Simulation summary

pyrite-type PbO2 [Pa-3, No. 205], +3% strain along [111], no Poisson relaxation by PBEsol => E_strain 8.032 meV atom⁻¹, uniaxial stress (tension positive) 6.766 GPa
hexagonal SnPdSc [P-62m, No. 189], -2% strain applied along the [0001] axis by PET-OMat-S (machine-learned potential) => E_strain 2.145 meV atom⁻¹, uniaxial stress (tension positive) -1.779 GPa
rhombohedral ordered Ga0.2In0.6Al0.2N [R3m, No. 160], -2.25% strain along [11-20], no Poisson relaxation by r2SCAN => E_strain 5.881 meV atom⁻¹, uniaxial stress (tension positive) -6.227 GPa
orthorhombic CoCu2I4 [Fmm2, No. 42], under biaxial strain of +1.5% in the (001) plane by MACE-MPA-0 (machine-learned potential) => E_strain 0.931 meV atom⁻¹, average of the two in-plane principal stresses (tension taken as positive) 0.312 GPa
Sc3In2N5 [Immm], +3% biaxial strain in the (100) plane, other dimensions held by PBEsol => E_strain 29.45 meV atom⁻¹, average of the two in-plane principal stresses (tension taken as positive) 12.53 GPa
rhombohedral GeSi4C2 [R3m, No. 160], under biaxial strain of +0.5% in the (0001) plane by PET-OMAD-S (machine-learned potential) => E_strain 0.517 meV atom⁻¹, average of the two in-plane principal stresses (tension taken as positive) 1.111 GPa
tetragonal MoNb7 [P4/mmm, No. 123], under biaxial strain of -0.75% in the (110) plane by GFN1-xTB (tight binding) => E_strain 1.074 meV atom⁻¹, average of the two in-plane principal stresses (tension taken as positive) -1.433 GPa
M-Nb2O5 [I4/mmm], +1% uniaxial strain along [110] by CHGNet 0.3.0 (machine-learned potential) => E_strain 0.949 meV atom⁻¹, uniaxial stress (tension positive) 2.091 GPa
Cr [Im-3m], +1% biaxial strain in the (001) plane, other dimensions held by PBEsol (remark: doubtful: two programs disagree under PBEsol) => E_strain 3.773 meV atom⁻¹
monoclinic Al3Cu2CoTaScLi [Pm, No. 6], under biaxial strain of +1.6% in the (001) plane, other dimensions fixed by PET-MAD-S 1.6 (machine-learned potential) => E_strain 5.414 meV atom⁻¹, average of the two in-plane principal stresses (tension taken as positive) 3.472 GPa
gamma-PbCsI3, under biaxial strain of -0.75% in the (001) plane by r2SCAN => E_strain 0.424 meV atom⁻¹, average of the two in-plane principal stresses (tension taken as positive) -0.179 GPa
AlMn2B2 MAB phase, under biaxial strain of +2.4% in the (100) plane, other dimensions fixed by SevenNet-0 (machine-learned potential) => E_strain 12.53 meV atom⁻¹, average of the two in-plane principal stresses (tension taken as positive) 8.078 GPa